Simulation summary

PET-OMat-S (machine-learned potential) gives Hf₃NbC₂N₂ (#123) a bulk modulus of 256 GPa. r²SCAN+rVV10 gives Y₂PdZnO₆ (#148) a volume of 11.4 Å³/atom. HSE06+D3 gives Zr₂PtS₆ (#164) (uniaxial [11̄00] strain of +3%, laterally clamped) a calculated smallest direct gap of 1.972 eV, an energy relative to the unstrained cell of 9.161 meV/atom and a uniaxial stress, positive in tension of 4.550 GPa. HSE06 hybrid DFT gives Ga3AlP2As2 (R3m) (+3% biaxial strain in the (11-20) plane) a calculated band gap of 1.49 eV. HSE06 hybrid DFT predicts that InZr₂Ti (#123) has a density of states within about 0.2 eV of the Fermi level of 0.797 states/eV per atom and a mean Fermi velocity of 3.446 10⁵ m/s. optB88-vdW predicts that w-BN (#186) (shear strain of +2.25% between the [112̄0] and [11̄00] directions) has an energy relative to the unstrained cell of 3.792 meV/atom and a shear stress of 8.885 GPa. DFT (PBEsol) predicts that InGaPSb (#25) ((100) in-plane biaxial strain of +1%) has a calculated band gap of 0.00 eV. DFT (PBEsol) gives Ga₂Te₃ (#109) ((001) in-plane biaxial strain of -1.5%) a lowest optical phonon at the zone centre (negative if imaginary) of 28.02 cm⁻¹. HSE06 hybrid DFT gives EuOH (#166) a largest spin moment on one atom of 5.933 μB. PBEsol+SOC predicts that TiAl₃ (#139) (same cell size and shape as CrAl₃) has a density of states within about 0.4 eV of the Fermi level of 0.520 states/eV per atom. HSE06 hybrid DFT predicts that LuB6 (Pm-3m) (remark: without LO-TO splitting) has a highest zone-center phonon frequency of 1398 cm-1. HSE06 hybrid DFT predicts that KRbTl₂O₂ (#8) ((010) in-plane biaxial strain of -2.4%) has a calculated smallest direct gap of 2.597 eV. HSE06 hybrid DFT predicts that HfZrGe₂O₈ (#119) (+3% (100) biaxial strain, out-of-plane dimension fixed) has a calculated band gap of 5.75 eV. r2SCAN meta-GGA predicts that La2Tl2SSe3 (P3m1) (on the lattice of Y2Tl2SSe3) has a mean distance to the nearest neighbour of 2.986 Å and a mean distance from the La site to its 6 nearest neighbours of 2.925 Å. DFT (PBEsol) predicts that NiAs-type IrSn (P63/mmc) (at 3 GPa) has a lowest optical phonon at the zone centre (negative if imaginary) of 109.5 cm⁻¹. mBEEF predicts that As₂CuO₄ (#130) (remark: not the ground state) has a largest spin moment on one atom of 0.626 μB.